DFT results

Stillinger-Weber (force field) predicts that ZnHgSeTe (R3m, #160) (remark: without LO-TO splitting) has an ω_max(Γ) of 306 cm-1.
GFN1-xTB (tight binding) gives WMoS2Se2 (P-6m2, #187) (+1% biaxial strain in the (0001) plane, other dimensions held) (remark: doubtful: it relaxed to a cell whose proportions differ from the given one's by over 8%) a lowest zone-center optical phonon frequency (negative if imaginary) of 22.58 cm-1.
PET-MAD-S 1.6 (machine-learned potential) gives ThZn2 intermetallic (P6/mmm, #191) an E_f of -0.4 eV/atom.
DFT (r2SCAN) predicts that mercury lead oxide (HgPbO3) (R32, #155) has a theoretical density of 10.33 g/cm3, a nearest-neighbor distance averaged over all atoms of 2.212 Å, a lattice parameter a of 5.842 Å, a c of 14.87 Å and an average distance from the Pb site to its 6 nearest neighbors of 2.214 Å.